First-principles data

rhombohedral SnCdP2 (space group R3m), -2.4% [1-100] uniaxial strain, lateral dimensions fixed
functional: PET-MAD-S 1.6 (machine-learned potential)
energy relative to the unstrained cell: 4.585 meV/atom
uniaxial stress, positive in tension: -2.362 GPa